aqueous Ge-O scission with HCl as the etching species (Ge(OGeH₃)(OH)₂-OGeH₃ cluster for GeO₂), 3 further explicit waters, etchant at 1 mol/L, its parts already together, associative path / ωB97M-V/SMD//B3LYP-D4 (remark: this method missed its lab check; the change with temperature is unreliable) / largest free energy barrier at 80 °C measured from the reactants or any preceding minimum 29.5 kJ mol⁻¹ / log10(k_Eyring/s⁻¹) per bond at 80 °C with 1 mol/L pre-associated etchant 8.5